Crystal; Symmetry; Case; Functional; Remark; Quadrupole coupling eQVzz/h of ⁹¹Zr [MHz]; Net spin on the atom (in its Voronoi cell) [electrons]
monoclinic ZrO2; P21/c; interstitial H next to interstitial O, charge 0, spin 1/2, about C1 symmetry, nucleus: Zr with 8 O at 2.06 to 2.31 Å, 2.2 Å from the atom with the most spin; r²SCAN on HSE06 geometries; this charge is never the stable one; 19.4; -0.008